First-principles data

BaMgAu (space group P31m, No. 157), neutral magnesium self-interstitial (Mg_{i}), pure-element reservoirs, 27-atom supercell by MS1 (remark: doubtful: it includes the strain energy of another functional's geometry) → formation enthalpy 1.26 eV
Hf4RhAu (space group P4/mmm, No. 123), neutral hafnium vacancy (V_{Hf}) (12-fold site), pure-element reservoirs, 24-atom supercell by DFT (PBEsol) → formation enthalpy 3.37 eV
Mn13Si3 (space group Pm-3m, No. 221), neutral silicon-on-manganese antisite defect (Si_{Mn}) (site 2 of 4), Si-rich limit, 32-atom supercell by DFT (PBEsol) → formation enthalpy -2.03 eV
Mg2HfIn (space group P4/mmm), neutral In-on-Mg antisite, 32-atom cell, from the pure elements by OFR2 (remark: doubtful: it includes the strain energy of another functional's geometry) → formation enthalpy -0.47 eV